Calculated properties

PdGd₂SrO₅ (space group P4/mbm, #127)
functional: DFT (r2SCAN)
enthalpy of formation: -2.87 eV/atom

V₄Nb₂Ge₃C₃ (space group C2/c, #15)
functional: DFT (r2SCAN)
enthalpy of formation: -0.54 eV/atom

SrB₂TeO₆ (space group R3̄, #148)
functional: DFT (r2SCAN)
enthalpy of formation: -2.26 eV/atom

MgAc₆Ge₂S₁₄ (space group P3, #143)
functional: r2SCAN+rVV10
enthalpy of formation: -2.00 eV/atom

TiFeGe2 (space group Pbam)
functional: DFT (r2SCAN)
enthalpy of formation: -0.35 eV/atom

IrNa₂H₂F₈ (space group C2/m, #12)
functional: DFT (r2SCAN)
enthalpy of formation: -2.15 eV/atom

AuLaTe₂ (space group P4̄2₁m, #113)
functional: r2SCAN+rVV10
enthalpy of formation: -1.06 eV/atom

MnBrF (space group P2₁/m, #11)
functional: r2SCAN+U+rVV10
enthalpy of formation: -2.05 eV/atom